Calculations on Cu2Se3O6 in P-1, no. 2 with r2SCAN+rVV10 yield a G of 12.4 GPa, a Young's modulus E of 32.3 GPa, a negative ratio of transverse to axial strain of 0.30, a theoretical density of 4.54 g/cm³, a bulk modulus of elasticity of 24.7 GPa and an AU of 2.6.
Calculations on ScZr3Sn2C2 in P3m1, no. 156 with DFT (r2SCAN) yield an average Sc Bader charge of 1.60 e, an average Zr Bader charge of 1.62 e, an average Sn Bader charge of -1.01 e and an average C Bader charge of -2.23 e.
Calculations on CaPd2Zn in R-3m with DFT (r2SCAN) yield a 400–700 nm absorption cross section per volume of a sphere in water in the small-particle limit of 27 μm²/μm³ and a 700–1350 nm absorption cross section per volume of a sphere in water in the small-particle limit of 8.3 μm²/μm³.
Calculations on RbLiLa2Se4 in Cmcm with r2SCAN+rVV10 yield a distance to the convex hull of 4 meV/atom, a cohesive energy per atom of 4.76 eV/atom and a theoretical density of 4.74 g/cm³.
Calculations on CsLiPtCl6 in P312, no. 149 with r2SCAN+rVV10 yield a closest Pt–Cl contact distance of 2.33 Å, a closest Li–Cl contact distance of 2.52 Å and a closest Cs–Cl contact distance of 3.41 Å.
Calculations on cubic Mg3P2 with DFT (r2SCAN) yield a main component Vzz of the EFG tensor at Mg of -1.07 ×10²¹ V/m², a (Vxx − Vyy)/Vzz at the Mg site of 0.65, a magnitude of the Mg quadrupole coupling constant of 5.16 MHz and a highest pure quadrupole resonance frequency of magnesium of 1.45 MHz.
With DFT (r2SCAN), we obtain for Zr11Co4Ga9 in Cmmm a maximum ρλ over the transport axes of 89.0 ×10⁻¹⁶ Ω m².
Calculations on Ni3TiSn2(PO4)6 in R3, no. 146 with r2SCAN+U yield an absolute value of the spin moment μS at the Ni site (SOC included) of 1.71 Bohr magnetons and a net μ_spin (SOC) of 2.00 μB per formula unit.
With DFT (r2SCAN), we obtain for CaMg2Au4Ga in R-3m, no. 166 a number of electrons in occupied 5d states per Au atom of 9.8, a mean energy of the filled gold 5d states measured from the Fermi level of -5.01 eV, a number of electrons in occupied 4s states per Ga atom of 1.5, a mean energy of the filled gallium 4s states measured from the Fermi level of -6.54 eV, a number of electrons in occupied 4p states per Ga atom of 2.8 and a mean energy of the filled gallium 4p states measured from the Fermi level of -4.10 eV.
With r2SCAN+rVV10, we obtain for TiSeO3F2 in P21/c, no. 14 an avg. Bader vol. (Ti) of 6.8 Å3, an avg. Bader vol. (Se) of 13.2 Å3, an avg. Bader vol. (O) of 14.7 Å3 and an avg. Bader vol. (F) of 15.2 Å3.
With r2SCAN+rVV10 shifted to the HSE06 gap, we obtain for Al2SbSe4 in P4/nnc, no. 126 a refractive index perpendicular to the c axis at 589 nm of 3.28 and a refractive index nc at 589 nm of 2.81.
With r2SCAN+rVV10 shifted to the HSE06 gap, we obtain for CsLiPuBr5 in C2/c, no. 15 a real part of the refractive index at 589 nm with the electric field 16° off the a axis of 1.70, a refractive index at 589 nm at 36° to the c axis of 1.71 and a refractive index nb at 589 nm of 1.71.